## TiF₄ (titanium tetrafluoride) [I4/mmm]
r²SCAN+rVV10 results
volume: 11.8 Å³/atom

## LuSb₂O₄Br [P4/mmm]
DFT (r2SCAN) results
volume: 16.0 Å³/atom

## BaCaAsF [P4/nmm]
DFT (r2SCAN) results
volume: 26.8 Å³/atom

## ordered Ac₂Te₂.₅S₀.₅ [P2₁/m]
r²SCAN+rVV10 results
volume: 35.7 Å³/atom

## BaTaO2F3 [P21]
r²SCAN+rVV10 results
volume: 14.5 Å³/atom

## NaVI3 [R3c]
r²SCAN+U+rVV10 results
volume: 32.7 Å³/atom

## La3Ni10H17 [P-31m]
DFT (r2SCAN) results
volume: 8.8 Å³/atom

## BaSe₁₁O₂₃ [Pm]
r²SCAN+rVV10 results
volume: 14.6 Å³/atom

## NaNi₃B₂ [P6₂22]
DFT (r2SCAN) results
volume: 10.1 Å³/atom

## KBaSb [Pnma]
r²SCAN+rVV10 results
volume: 40.3 Å³/atom

## Tl3W2Cl9 [R3m]
r²SCAN+U results
volume: 27.4 Å³/atom

## Li₂MnGe [F4̄3m]
DFT (r2SCAN) results
volume: 14.8 Å³/atom

## Dy₂SiPo [R3̄m]
DFT (r2SCAN) results
volume: 28.4 Å³/atom

## D023-ZrGa3 [I4/mmm]
DFT (PBE) results
volume: 17.5 Å³/atom

## LuTh2Te7 [P21/m]
r²SCAN+rVV10 results
volume: 32.4 Å³/atom

## SrLu₂O₄ (strontium lutetium oxide) [Cmcm]
DFT (r2SCAN) results
volume: 14.2 Å³/atom

## In₄PbBi₅ [R3m]
DFT (r2SCAN) results
volume: 38.8 Å³/atom

## LiMnS₂ [C2/m]
DFT (r2SCAN) results
volume: 16.4 Å³/atom

## LiMn2F6 [C2]
r²SCAN+U results
volume: 11.3 Å³/atom

## Ta₃MoCN₃ [Pmm2]
r²SCAN+rVV10 results
volume: 10.6 Å³/atom

## Sr₂ZrO₄ [Cmce]
DFT (r2SCAN) results
volume: 15.4 Å³/atom

## Sr₂CrVO₆ [Fm3̄m]
r²SCAN+U results
volume: 11.3 Å³/atom

## Rb2NaAlSb2 [Ibam]
DFT (PBE) results
volume: 35.6 Å³/atom

## Cd2AuI7 [I212121]
DFT (PBE) results
volume: 163.1 Å³/atom